Computed values

Formula; Symmetry; Theory; Remark; Enthalpy of mixing ΔH_mix from the P2/m end members Ir₄In₃Sn₃ and Ir₄Al₃Sn₃ [meV atom⁻¹]
Sn₃In₂AlIr₄; P2/m; PBEsol+SOC; doubtful: it includes the strain energy of another functional's geometry; -20.65